Computed values

Formula & Space group & Case & measured & Theory & Remark & Result \\
\hline
HfNiCuIn & F-43m & (001) biaxial strain, ε = -3% & - & DFT-HSE06 & - & lowest optical phonon at the zone centre (negative if imaginary) 135.2 cm⁻¹ \\
SrCdIn & C2/m & - & - & DFT (LDA) & - & density of states within about 0.2 eV of the Fermi level 0.476 states/eV per atom \\
NbRuP & F-43m & - & - & DFT (LDA) & - & lowest optical phonon at the zone centre (negative if imaginary) 249.8 cm⁻¹ \\
LaCr2Si2C & P4/mmm & -1% [001] uniaxial strain & - & r²SCAN+rVV10 & - & density of states within about 0.2 eV of the Fermi level 0.552 states/eV per atom; energy relative to the unstrained cell 1.220 meV/atom; uniaxial stress, positive in tension -2.776 GPa \\
HfZrSnS6 & R3 & lattice fixed to that of HfTiSnS6 & - & vdW-DF2 & - & calculated smallest direct gap 0.816 eV \\
GeSb3 & R-3m & - & - & HISS & - & lowest optical phonon at the zone centre (negative if imaginary) 51.07 cm⁻¹ \\
Sc3Zr & P-6m2 & - & - & DFT-HSE06 & - & volume 24.7 Å³/atom \\
NbZrN & P4/nmm & - & - & HSE12+SOC & - & density of states within about 0.2 eV of the Fermi level 0.425 states/eV per atom \\
CuZnGe & F-43m & - & - & SevenNet-l3i5 (machine-learned potential) & - & lowest optical phonon at the zone centre (negative if imaginary) 123.3 cm⁻¹ \\
Sn3Se4Te2 & P-3m1 & +0.8% [11-20] uniaxial strain & - & r²SCAN+D3(BJ) & - & volume 28.3 Å³/atom \\
V & Fm-3m & - & - & PBEsol+DMFT & - & largest lasting moment of a d shell in the paramagnet 0.361 μB; largest instantaneous moment of a d shell 1.952 μB; mass enhancement of the quasiparticles 1.377 \\
Fe3PdC & Pm-3m & - & - & RPA@PBEsol & doubtful: it includes the strain energy of another functional's geometry & formation energy 0.03 eV/atom \\
MgHg4SeTe4 & R3m & - & - & PET-OMAD-S (machine-learned potential) & - & lowest optical phonon at the zone centre (negative if imaginary) 13.37 cm⁻¹ \\
SrPtSO6 & P312 & - & - & MACE-MPA-0 (machine-learned potential) & - & volume 13.0 Å³/atom \\
Ti2VBi & P4/mmm & - & - & DFT-PBEsol & - & lowest optical phonon at the zone centre (negative if imaginary) 134.8 cm⁻¹ \\
NbIrCo2 & P4/mmm & (110) biaxial strain, ε = +0.8% & - & HSEsol & - & volume 12.5 Å³/atom \\
Cd2AgAu5 & I4/mmm & - & - & PET-OMAD-S (machine-learned potential) & - & volume 17.4 Å³/atom \\
PbTiF6 & Fm-3m & under uniaxial strain of +3% in the [001] direction, other dimensions fixed & - & DFT-r2SCAN & - & mean distance to the nearest neighbour 1.950 Å; shortest distance from F to its first shell of neighbours 1.877 Å; longest distance from F to its first shell of neighbours 1.883 Å \\
Mg2ZnN2 & C2/m & - & - & DFT-r2SCAN & - & volume 13.3 Å³/atom \\
2H-WSe2 & P63/mmc & - & smallest direct gap = 1.78 eV (2H, single crystal, 117 K, A exciton series limit, n = 2 to 5, thickness above 200 nm, exciton absorption series) & v2-sregTM & - & calculated smallest direct gap 1.530 eV \\
GeSi8C & R3m & - & - & SG4 & - & volume 18.1 Å³/atom \\
Cd2HgZnSe3S & Pmm2 & (001) biaxial strain, ε = -2.4% & - & DFT-HSE06 & - & calculated band gap 1.06 eV \\
Y2SH4 & R-3m & - & - & DFT (LDA) & - & mean electron effective mass 0.46 m_e \\
Ba3Bi2O5Se & P4/mmm & lattice fixed to that of Ba3In2O5Se & - & GW (G₀W₀@HSE06) & - & calculated band gap 0.84 eV \\